Computed values

gaseous InF2(OCH3) by rev-vdW-DF2//r2SCAN+rVV10 (remark: only r2SCAN+rVV10 has a lab check's verdict) => energy change on forming the dimer from two monomers, per dimer -2.16 eV
gaseous Ga(C2H5)3 by RPBE//r2SCAN+rVV10 (remark: only r2SCAN+rVV10 has a lab check's verdict) => energy change on forming the dimer from two monomers, per dimer 0.54 eV
gaseous AlF2(OCH3) by RPBE//r2SCAN+rVV10 (remark: only r2SCAN+rVV10 has a lab check's verdict) => energy change on forming the dimer from two monomers, per dimer -2.47 eV